rock-salt ScSe / GW (G₀W₀@PBEsol) / calculated band gap 0.00 eV
Co2TaMg (Fm-3m, cubic), same cell size and shape as MgTaRu2 / DFT-PBEsol / average nearest-neighbour interatomic distance 2.682 Å / mean distance between the cobalt site and the 8 closest atoms 2.682 Å
Kr (Im-3m), at 2 GPa / r²SCAN+D3(BJ) / electron effective mass 0.40 m_e [experiment: Kr (solid, Fm-3m) at ambient pressure: electron mass = 0.5 m_e (from Wannier series of methyl iodide impurity, impurity absorption spectra)]
Hg2CdMgTe4 (I-42m, tetragonal) / PET-MAD-S 1.6+D3(BJ) (machine-learned potential) / GH 11.07 GPa / modulus of elasticity (Hill average) 30.43 GPa / elastic tensor component C11 47.91 GPa / elastic tensor component C12 36.75 GPa / elastic tensor component C13 36.62 GPa / elastic tensor component C33 48.14 GPa